Calculated properties

According to PBEsol+SOC, Nb2MoAl7Co in Cm has a density of states within about 0.4 eV of the Fermi level of 0.463 states/eV per atom. At the rVV10+SOC level, SrGe2Te3 in P-3m1 shows a calculated band gap of 0.97 eV. According to GGA-PBEsol, Ti4PtNiAl6 in Imm2 has a density of states within about 0.4 eV of the Fermi level of 0.708 states/eV per atom. According to GGA-PBE, Rb4Ni7Sn2 in R-3m has a volume of 24.7 Å³ per atom. At the PBEsol+SOC level, Fe5Ga2Al in I4/mmm (FM spin arrangement) shows a magnetic moment of 0.92 μB per atom. At the PET-OMat-S (machine-learned potential) level, TiNb5C3 in R3 shows an elastic constant C44 of 58.35 GPa, a Poisson's ratio (Hill average) of 0.326, a longitudinal speed of sound in a polycrystal of 6.527 km/s, a transverse speed of sound in a polycrystal of 3.319 km/s and an elastic Debye temperature of 458.3 K. According to MACE-MPA-0 (machine-learned potential), Nb2Ni2Zn3 in C2/m has a lowest optical phonon at the zone centre (negative if imaginary) of 103.3 cm⁻¹. According to r²SCAN, CrPt5P in P4/mmm (non-spin-polarized) has a density of states within about 0.4 eV of the Fermi level of 1.048 states/eV per atom and an energy relative to the ferromagnetic start of 1715 meV per Cr atom.